Computed values

Task: estimate the MS2 result for CuSb2Au (Cmmm) (remark: doubtful: it includes the strain energy of another functional's geometry).
Answer: formation energy 0.29 eV per atom

Q: What does MACE-MPA-0+D3(BJ) (machine-learned potential) give for SnCdO2 (P4/nmm)?
A: The formation energy is -1.19 eV per atom.

Q: What does r²SCAN+rVV10 give for Ge4SSeTe2 (Pm) (remark: doubtful: it includes the strain energy of another functional's geometry)?
A: The formation energy is -0.09 eV per atom.

Q: What does rVV10 give for Ga2B2N3P (Pmm2)?
A: The formation energy is -0.04 eV per atom.

Task: estimate the vdW-DF-C09 result for NbBiSr2O6 (P4/mmm) (remark: doubtful: it includes the strain energy of another functional's geometry).
Answer: formation energy -2.53 eV per atom

Q: What does PET-OMAD-S (machine-learned potential) give for Al2RuB6 (R-3m) (R-3m atomic arrangement with 42% mixed pairs)?
A: The formation energy is -0.05 eV per atom.

Q: What does GGA-PBE give for FeSrCO2 (P4/mmm)?
A: The formation energy is -0.77 eV per atom.

Q: What does r²SCAN+rVV10 give for Ti2MnS2Se2 (C2/m) (remark: doubtful: it includes the strain energy of another functional's geometry)?
A: The formation energy is -1.39 eV per atom.

Q: What does AM05 give for AlYLa2O6 (P4/mmm) (remark: doubtful: it includes the strain energy of another functional's geometry)?
A: The formation energy is -3.03 eV per atom.

Q: What does PET-OMAD-S (machine-learned potential) give for ScAl3N4 (Pm-3m)?
A: The formation energy is -1.42 eV per atom.

Q: What does LDA give for SnCd2MgO4 (P3m1) (remark: doubtful: it includes the strain energy of another functional's geometry)?
A: The formation energy is -1.59 eV per atom.

Q: What does GGA-PBEsol give for Cu6PtCo (P-6m2)?
A: The formation energy is 0.06 eV per atom.

Q: What does SevenNet-l3i5 (machine-learned potential) give for InAlHgO2Se2 (C2)?
A: The formation energy is -1.04 eV per atom.

Task: estimate the GGA-PBEsol result for V2ZrCo2 (I4/mmm).
Answer: formation energy 0.04 eV per atom

Task: estimate the r²SCAN result for CdK4P2 (R-3m).
Answer: formation energy -0.47 eV per atom

Task: estimate the GGA-PBE result for Au3Fe3O8 (R32) (remark: doubtful).
Answer: formation energy -0.44 eV per atom

Q: What does SevenNet-0 (machine-learned potential) give for AlRu8Ti3 (R3m)?
A: The formation energy is -0.13 eV per atom.

Q: What does GGA-PBEsol give for Ir2WTa (P4/mmm)?
A: The formation energy is -0.44 eV per atom.

Task: estimate the LDA result for Ga2AlAs3 (P3m1).
Answer: formation energy -0.37 eV per atom

Q: What does GGA-PBEsol give for Sn2Ru3Mn3 (P4mm)?
A: The formation energy is 0.18 eV per atom.

Q: What does LDA give for Cu2Au2NaP4 (P-3m1)?
A: The formation energy is 0.00 eV per atom.

Q: What does GGA-PBEsol give for BiRu2LaO6 (R32)?
A: The formation energy is -1.63 eV per atom.

Q: What does GGA-PBE give for TiSi4C5 (R3m)?
A: The formation energy is -0.20 eV per atom.

Task: estimate the LDA result for Al4S3Se3 (P2/m).
Answer: formation energy -1.04 eV per atom